At the HSE level, a Si dangling bond (backed by two Si and one O) with Sb in place of the Si near the interface of HfO2 on Si(001) (top interface HfO2/Si(001), no. 1, 0.5 Å on the Si side) (remark: one site in one model; not checked against measurements) shows a passivation reaction energy (negative if exothermic) exchanging atoms with rhombohedral Sb and Si (Fermi level at mid-gap of Si) of -0.16 eV.
At the r²SCAN level, a Si dangling bond (backed by two Si and one O) with Sb in place of the Si near the interface of HfO2/SiO2 on Si(001) (0.6 Å into the Si from interface 1, the upper (001) face of Si against SiO2) (remark: one site in one model; not checked against measurements) shows a passivation reaction energy (negative if exothermic) exchanging atoms with rhombohedral Sb and Si (Fermi level at mid-gap of Si) of 0.20 eV.
At the HSE level, a Si dangling bond (backed by two Ge and one Si) with Sb in place of the Si near the interface of HfO2/SiO2 on Si0.75Ge0.25(001) strained to Si (0.6 Å into the Si0.75Ge0.25 from interface 4, lower (001) face of Si0.75Ge0.25 against SiO2) (remark: one site in one model; not checked against measurements) shows a passivation reaction energy (negative if exothermic) exchanging atoms with rhombohedral Sb and Si (Fermi level at mid-gap of Si0.75Ge0.25) of -1.05 eV.
According to r²SCAN, a Si dangling bond (backed by three O) with Sb in place of the Si near the interface of SiO2 on the polar faces of 4H-SiC (4.6 Å into the amorphous SiO2 from interface 1, the Si face, (0001), of 4H-SiC against SiO2) (remark: one site in one model; not checked against measurements) has a passivation reaction energy (negative if exothermic) exchanging atoms with rhombohedral Sb and Si (Fermi level at mid-gap of 4H-SiC) of 1.48 eV.
At the HSE level, a Si dangling bond (backed by two N and one O) with Sb in place of the Si near the interface of Si4O5N2 on Si(001) (depth in a-Si4O5N2 = 1.9 Å, relative to interface 1) (remark: one site in one model; not checked against measurements) shows a passivation reaction energy (negative if exothermic) exchanging atoms with rhombohedral Sb and Si (Fermi level at mid-gap of Si) of 1.74 eV.